According to rev-vdW-DF2, the band of the symmetric N-H stretch of weakly hydrogen-bonded NH2 bonded to Hf and Si (the lower in wavenumber of 2 such; one mode per cell) at the reacting site after the step N-HfCl2(NH2)* + NH3 → N-HfCl(NH2)2* + HCl (earlier: HfCl4 binds at N-H and loses Cl as HCl, then NH3 replaces the grafted group's Cl with NH2, releasing HCl) on β-Si3N4(0001) with 6.0 NH2 and 6.0 NH per nm² (1.5 nm² cell) (remark: not checked against measurements; the product may have lower forms) has an infrared intensity per cell for polarization perpendicular to the surface of 24 km/mol. At the r2SCAN+rVV10 level, the band of the antisymmetric C-H stretch of CH3 bonded to Al (2 modes per cell) at the reacting site after the step O-SiMe3* + AlMe2(OiPr) → O-AlMe(OiPr)* + SiMe4 (earlier: SiMe3(NMe2) binds at O-H and loses NMe2 as HNMe2) on Q³ α-cristobalite SiO2(101) surface (4.9 SiOH nm⁻²) (in-plane cell area of 1.6 nm²) (remark: not checked against measurements; the product may have lower forms) shows an infrared intensity per cell for polarization perpendicular to the surface of 6.6 km/mol. According to r2SCAN+rVV10, the band of the Mo-F stretch of F bonded to Mo (mixed with the Al-O stretch of OH bonded to two Al; the lower in wavenumber of 2 such; one mode per cell) at the reacting site before the step O-H* + O-MoF5* → (O)2MoF4* + HF (earlier: MoF6 binds at O-H and loses F as HF) on hydroxylated α-Al2O3(0001) slab bearing 15.3 bridging OH per square nanometer of surface (in-plane cell area of 1.4 nm²) (remark: not checked against measurements; less sure, as it couples to atoms that were held) has an infrared intensity per cell for polarization perpendicular to the surface of 8.4 km/mol. According to rev-vdW-DF2, the band of the O-H stretch of OH bonded to Si (8 modes per cell) at the reacting site before the step O-H* + HfCl4 → O-HfCl3* + HCl on OH/Si(111) at 1 ML coverage (one OH atop each surface Si) (in-plane cell area of 1.2 nm²) (remark: not checked against measurements; an idealized termination) has an infrared intensity per cell for polarization perpendicular to the surface of 110 km/mol. At the r2SCAN+rVV10 level, the band of the bend of OH bonded to two Zn (the lower in wavenumber of 2 such; one mode per cell) at the reacting site before the step O-H* + O-SiH2(NHtBu)* → (O)2SiH2* + tBuNH2 (earlier: SiH2(NHtBu)2 binds at O-H and loses NHtBu as tBuNH2) on a-InGaZnO4 surface at a coverage of 6.9 OH/nm² (in-plane cell area of 1.2 nm²) (remark: not checked against measurements; one small patch, and a learned potential made the glass; less sure, as it couples to atoms that were held) shows an infrared intensity per cell for polarization perpendicular to the surface of 0.1 km/mol. According to rev-vdW-DF2, the band of the skeletal bend at C bonded to Co, O and three Rh (mixed with the antisymmetric Co-C stretch of CH bonded to two C and Co; antisymmetric Rh-C stretch of C bonded to Co, O and three Rh; one mode per cell) at the reacting site after the step CoCp(CO)2 → Co(C5H5)(CO)* + CO* on bare rhodium (111) substrate (in-plane cell area of 1.0 nm²) (remark: not checked against measurements; the product may have lower forms) has an infrared intensity per cell for polarization perpendicular to the surface of 0.0 km/mol. At the rev-vdW-DF2 level, the band of the torsion of SH bonded to Ge (one mode per cell) at the reacting site before the step S-H* + HfCl4 → S-HfCl3* + HCl on Ge(100)-(2×1) with coadsorbed SH and H (one pair per dimer, all SH along one edge of the dimer row) (in-plane cell area of 1.3 nm²) (remark: not checked against measurements) shows an infrared intensity per cell for polarization perpendicular to the surface of 1.0 km/mol. At the r2SCAN+rVV10 level, the band of the scissor of SH2 bonded to Zn (the lower in wavenumber of 2 such; one mode per cell) at the reacting site after the step S-H* + SiMe3(NMe2) → S-SiMe3* + HNMe2 on zinc-blende ZnS(110) slab bearing two intact H2S, one SH and one H for every three surface Zn atoms (in-plane cell area of 1.2 nm²) (remark: not checked against measurements; the product may have lower forms) shows an infrared intensity per cell for polarization perpendicular to the surface of 0.2 km/mol.